{"formula": "the first transition state in the aqueous oxidation of the Ge-Ge bond of Ge(OGeH3)(GeH3)2-GeH3 (a cluster model of germanium under its native oxide) by peracetic acid", "case": "3 further explicit waters, etchant at 1 mol/L, multistep oxidation; at this point: Ge-O forms", "xc": "B3LYP-D4/C-PCM", "length of the Ge–Ge bond to the leaving group [Å]": 2.438, "modulus of the imaginary frequency ωi [cm^-1]": 45, "Ge-O distance (forming bond) [Å]": 3.060, "forming bond–leaving group bond angle [degrees]": 64}
{"formula": "the transition state in the aqueous oxidation of the Ge-Ge bond of Ge(GeH3)3-GeH3 (a cluster model of germanium) by H2O2 with HCl", "case": "3 further explicit waters, etchant at 1 mol/L, its parts already together, one-step oxidation; at this point: 2 Ge-O bonds form, Ge-Ge breaks and O-O breaks", "xc": "B3LYP-D4/C-PCM", "length of the Ge–Ge bond to the leaving group [Å]": 2.557, "modulus of the imaginary frequency ωi [cm^-1]": 558, "Ge-O distance (forming bond) [Å]": 2.641, "forming bond–leaving group bond angle [degrees]": 56}